Simulation summary

Compound & Symmetry & System & Method & Remark & Result & experiment \\
\hline
orthorhombic NbRu4CuAl4 & Amm2, #38 & v_Al^0 center (next to 2 Cu and 6 Ru), 40-site supercell, all Δμ = 0 relative to the elemental phases & DFT (r2SCAN) & - & E_f 3.31 eV & - \\
tetragonal SrMg6Ge2 & P4/mmm, #123 & - & DFT (r2SCAN) & - & electronic DOS in a window of about ±0.4 eV centered on the Fermi energy 0.305 states/eV per atom & - \\
Cs2CaI4 & I4/mmm & - & hybrid DFT (HSE06) & - & ΔEf -1.81 eV/atom & - \\
orthorhombic Ta6NbMo & Cmmm, #65 & Nb_Ta^0 center (next to 8 Ta), 32-site supercell, all Δμ = 0 relative to the elemental phases & hybrid DFT (HSE06) & doubtful: it includes the strain energy of another functional's geometry & E_f -0.02 eV & - \\
tetragonal neptunium(IV) chloride (NpCl4) & I41/amd, #141 & (110) slab, film 17.4 angstroms in thickness & DFT-PBEsol & - & ⟨dNN⟩ 2.587 angstrom; slab thickness between the outermost nuclei 17.49 angstrom; minimum interatomic distance 2.451 angstrom & - \\
monoclinic Ni4CoAu2In3 & Pm, #6 & - & DFT (r2SCAN) & - & ΔEf 0.02 eV/atom & - \\
orthorhombic GaAl7Sb4As4 & Pmm2, #25 & - & DFT (r2SCAN) & - & effective mass of electrons 0.15 m₀ & - \\
Fe4Al3 & - & (001)-oriented film, roughly 10 Å in thickness, corresponding to a {100} face of the cubic parent & AM05 & - & E_vac − EF 3.44 eV & - \\
orthorhombic CoC4N2H4Cl2 & Cmmm, #65 & freestanding sheet, layer count 2 & r2SCAN+rVV10 & - & largest single-site spin moment (m_max) 2.594 μ_B & - \\
monoclinic MgAgSe2O6 & C2/m, #12 & Bi_Se center, sublattice concentration 1/6 & DFT (LDA) & doubtful: the average over energy may be far from the value at the Fermi level itself, and can even change the other way & electronic DOS in a window of about ±0.4 eV centered on the Fermi energy 0.298 states/eV per atom & - \\
cubic MgHfCuZn & F-43m, #216 & Zn_Mg^0 center, 32-site supercell, all Δμ = 0 relative to the elemental phases & DFT-PBEsol & - & E_f 0.07 eV & - \\
tetradymite (Bi2Te2S) & - & I_Te center, sublattice concentration 1/14 & optB88-vdW & doubtful: it includes the strain energy of another functional's geometry & substitutional energy -0.23 eV & - \\
tetragonal Cs3GeF7 & P4/mbm, #127 & Cs_i^0 center, supercell of 44 atoms & hybrid DFT (HSE06) & - & calculated maximum gap around the Fermi energy 3.243 eV; calculated gap between the highest occupied and lowest unoccupied levels 2.341 eV; net μ_spin per cell 1 μ_B; largest single-site spin moment (m_max) 0.215 μ_B & - \\
orthorhombic MgZnHfO4 & Imma, #74 & S_O center (next to 2 Hf, 1 Mg and 1 Zn), sublattice concentration 1/16 & hybrid DFT (HSE06) & - & calculated maximum gap around the Fermi energy 4.007 eV; calculated gap between the highest occupied and lowest unoccupied levels 4.007 eV & - \\
tetragonal La2AgCu3Al4 & P-4m2, #115 & Pt_Ag center, sublattice concentration 1/4 & r2SCAN+SOC & - & electronic DOS in a window of about ±0.4 eV centered on the Fermi energy 0.589 states/eV per atom & - \\
orthorhombic ordered GaP0.6As0.4 & Imm2, #44 & (010) slab, film 9.8 angstroms in thickness & DFT (r2SCAN) & - & calculated minimum direct energy gap 1.916 eV & GaP0.6As0.4 (alloy, F-43m): smallest direct gap = 2.16 eV (polycrystal, 1e+17 carriers per cm³, 300 K, electroreflectance) \\